Simulation summary

transition state for diffusion of S into the Si-terminated MnP-type RhSi(011) surface, axes b < a < c, 1.3 S atoms/nm², between its most stable site on the surface and that up to 2.15 Å deep; rev-vdW-DF2 (remark: the saddle leads to a state with a displaced host atom); height of S above the clean surface's top atoms -2.03 Å; distance from S to the nearest Si 2.11 Å; distance from S to the nearest Rh 2.24 Å; Bader charge of S -0.79 e
S_ad on the (100) face of Mo, 1.3 S atoms/nm², most stable site; rev-vdW-DF2; height of S above the clean surface's top atoms 1.33 Å; distance from S to the nearest Mo 2.50 Å; Bader charge of S -0.92 e